crystal & case & method & remark & result \\
\hline
O at an interstitial site in amorphous InGaZnO$_4$ formed by cooling at 270 K/ps & at a site where it rests at charge 0 as a peroxide ion, with O bonded to Ga at 1.98 Å, Ga at 2.12 Å, and O bonded to In at 2.09 Å, In at 2.22 Å & hybrid DFT (HSE06) & a learned potential made the glass; not checked against measurements, and a related check on crystals missed; a single hole may be bound too weakly; one site in one model; a lower form of another sort isn't counted & E$_{CBM}$ - E(0/1-) 0.71 eV; E$_{CBM}$ - E(1-/2-) 1.79 eV; acceptor ionization energy (0/1-) 1.61 eV; E(1-/2-) - E$_{VBM}$ 0.53 eV \\
substitutional N at the O site in a-InGaZnO with In:Ga:Zn = 10:1:1 & at an O site originally bonded to Zn at 2.03 Å, In at 2.13 Å, In at 2.16 Å, In at 2.37 Å & HISS & a learned potential made the glass; not checked against measurements, and a related check on crystals missed; a single hole may be bound too weakly; one site in one model & E$_{CBM}$ - E(0/1-) 0.93 eV; acceptor ionization energy (0/1-) 1.98 eV \\